Crystal & System & Functional & Remark & Electron affinity [eV] \\
\hline
CdZnCl4 & sheet & PW91 & - & 3.9 \\
hafnium disulfide & two-dimensional (2D) nanosheet & PBEsol & - & 5.2 \\
CdNi2Cl6 & sheet & PBEsol & - & 5.4 \\
BiInSe$_{3}$ & two-dimensional (2D) nanosheet & HSE06@PBE & doubtful & 4.9 \\
Pb$_{3}$GeSSe$_{2}$Te & two-dimensional (2D) nanosheet & PBE & doubtful & 3.5 \\
LaScGeI2 & two-dimensional structure & HSE03 & doubtful & 4.3 \\
GaSb3SeTe5 & sheet & PBEsol & doubtful & 4.7 \\
indium sulfide & two-dimensional (2D) nanosheet & r²SCAN+rVV10 & - & 5.8 \\
cadmium iodide & two-dimensional (2D) nanosheet & PBE & - & 3.9 \\
mercuric chloride & two-dimensional (2D) nanosheet & r²SCAN & - & 5.1 \\
Hf$_{3}$TiS$_{8}$ & two-dimensional (2D) nanosheet, +2% equibiaxial in-plane strain & PBE & - & 5.6 \\
germanium monosulfide & two-dimensional (2D) nanosheet, +1.5% equibiaxial in-plane strain & PBE & - & 3.3 \\
BiSb5Se9 & sheet, +2.4% uniaxial strain in its plane, at right angles to a shortest lattice vector, other dimensions held & WC & - & 5.1 \\
Hf6S10TeSe & sheet, +2% biaxial strain in its plane & HSE06 & - & 4.7 \\
HfSTe & two-dimensional (2D) nanosheet & HSE06 & doubtful & 4.5 \\
WMoS4 & sheet, on the lattice of WMoSe4 & PBE & - & 4.8 \\
In$_{4}$Te$_{2}$SeS & two-dimensional (2D) nanosheet & PBEsol & doubtful & 4.2 \\
SnCdSeTe & two-dimensional (2D) nanosheet & PBE & doubtful & 3.8 \\
Bi2S3 & sheet, -2% biaxial strain in its plane & PBEsol+D3(BJ) & - & 4.2 \\
GeBiSbSe$_{4}$ & two-dimensional (2D) nanosheet & rev-vdW-DF2 & doubtful & 5.1 \\
Mo$_{2}$S$_{3}$Se & two-dimensional (2D) nanosheet, -0.5% equibiaxial in-plane strain & MS2 & doubtful & 3.9 \\
WMoO6 & sheet & SCAN & doubtful & 7.6 \\
InCr3O4Cl4 & sheet, -0.75% biaxial strain in its plane & PBE & doubtful & 4.4 \\
W$_{2}$Se$_{3}$Te & two-dimensional (2D) nanosheet & PBE0@PBE & doubtful & 3.2 \\
BiSbS$_{3}$ & two-dimensional (2D) nanosheet, fixed BiSbSe$_{3}$ cell & PBEsol & - & 5.8 \\
platinum dioxide & two-dimensional (2D) nanosheet, +1.6% equibiaxial in-plane strain & LDA & - & 5.5 \\
CoNiBr$_{4}$ & two-dimensional (2D) nanosheet & HSE03 & - & 4.3 \\
GeSb$_{2}$SeTe$_{3}$ & two-dimensional (2D) nanosheet & optB88-vdW & doubtful & 4.2 \\
Pb$_{2}$SSe & two-dimensional (2D) nanosheet & r²SCAN & doubtful & 2.7 \\
SnGeSSe$_{3}$ & two-dimensional (2D) nanosheet & PBEsol & doubtful & 5.5 \\
Sb$_{2}$SeTe$_{2}$ & two-dimensional (2D) nanosheet & LDA & doubtful & 4.7 \\
GeBiSbTe4 & two-dimensional structure, -2% uniaxial strain in its plane, at right angles to a shortest lattice vector & PBEsol & doubtful & 4.9 \\